{"compound": "β-Si3N4(0001) with NH2 at 6.0 × 10¹⁴ cm⁻² and NH at 6.0 × 10¹⁴ cm⁻²", "system": "reaction N-H* + Ga(NMe2)3 → N-Ga(NMe2)2* + HNMe2 (first ligand exchange), 1.50 nm² cell", "method": "r2SCAN+rVV10", "new Ga-N bond length in the product [Å]": 1.81}